DFT results

melt-quenched amorphous IGZO (In:Ga:Zn = 63:27:10) by r2SCAN+rVV10 (remark: a learned potential made the glass) → mass per unit volume 6.421 g/cc, E 109 GPa, average cation coordination number 5.19, average distance between bonded atoms 2.084 Å, energy of formation -1.83 eV per atom
melt-quenched amorphous titanium niobium tantalum oxide (Nb/(Ti+Nb+Ta) = 0.44, Ta/(Ti+Nb+Ta) = 0.09) by r2SCAN with HSE06's shift (remark: a learned potential made the glass) → calculated Tauc bandgap Eg 4.04 eV, refractive index n at λ = 633 nm 2.336
melt-quenched amorphous Se-As-Sb (31 at.% As and 15 at.% Sb, balance Se) by r2SCAN (remark: a learned potential made the glass) → low-frequency dielectric constant 15.9
melt-quenched amorphous Se-Ge-Te-In (29 at.% Ge, 17 at.% Te and 14 at.% In, balance Se) by r2SCAN (remark: a learned potential made the glass) → low-frequency dielectric constant 19.6
melt-quenched amorphous Te-Se-Ge-S (28 at.% Se, 22 at.% Ge and 6 at.% S, balance Te) by r2SCAN (remark: a learned potential made the glass) → low-frequency dielectric constant 18.3
amorphous Al62La38 oxide by r2SCAN+rVV10 (remark: a learned potential made the glass) → mass per unit volume 4.578 g/cc, E 101 GPa, average cation coordination number 5.33, average distance between bonded atoms 2.149 Å, energy of formation -3.46 eV per atom
amorphous Mo46Ni27W27 by r2SCAN (remark: a learned potential made the glass) → mass per unit volume 12.47 g/cc, mean coordination number 12.6, average distance between bonded atoms 2.772 Å, energy of formation 0.261 eV per atom
a-Fe-P-Si (15 at.% P and 10 at.% Si, balance Fe) by r2SCAN (remark: a learned potential made the glass) → mass per unit volume 6.934 g/cc, mean coordination number 12.1, average distance between bonded atoms 2.556 Å, energy of formation -0.121 eV per atom
melt-quenched amorphous aluminum silicon phosphorus oxide (Si/(Al+Si+P) = 0.3, P/(Al+Si+P) = 0.14) by r2SCAN+rVV10 (remark: a learned potential made the glass) → mass per unit volume 2.623 g/cc, E 91.1 GPa, average cation coordination number 4.21, average distance between bonded atoms 1.710 Å, energy of formation -2.98 eV per atom
amorphous Y52Zr48 oxide by r2SCAN with HSE06's shift (remark: a learned potential made the glass) → calculated Tauc bandgap Eg 5.24 eV, refractive index n at λ = 633 nm 2.077
amorphous Ti87Nb13 oxide by r2SCAN with HSE06's shift (remark: a learned potential made the glass) → calculated Tauc bandgap Eg 4.03 eV, refractive index n at λ = 633 nm 2.417
melt-quenched amorphous AlLaON (29.8 at.% Al, 15.4 at.% La, 29.1 at.% O and 25.8 at.% N) by r2SCAN+rVV10 (remark: a learned potential made the glass) → mass per unit volume 4.582 g/cc, E 128 GPa, average cation coordination number 4.92, average distance between bonded atoms 2.164 Å, energy of formation -2.42 eV per atom
melt-quenched amorphous Se-Sb-In (23 at.% Sb and 11 at.% In, balance Se) by r2SCAN+rVV10 (remark: a learned potential made the glass) → mass per unit volume 5.232 g/cc, E 23.5 GPa, average distance between bonded atoms 2.643 Å, energy of formation -0.248 eV per atom
a-Fe-B-Ta (30 at.% B and 14 at.% Ta, balance Fe) by r2SCAN (remark: a learned potential made the glass) → mass per unit volume 9.279 g/cc, mean coordination number 11.7, average distance between bonded atoms 2.469 Å, energy of formation -0.0499 eV per atom
melt-quenched amorphous tin indium tungsten oxide (In/(Sn+In+W) = 0.21, W/(Sn+In+W) = 0.08) by r2SCAN (remark: a learned potential made the glass) → low-frequency dielectric constant 15.3
melt-quenched amorphous Se-Te-Ge (26 at.% Te and 22 at.% Ge, balance Se) by r2SCAN with HSE06's shift (remark: a learned potential made the glass) → refractive index n at λ = 1550 nm 2.931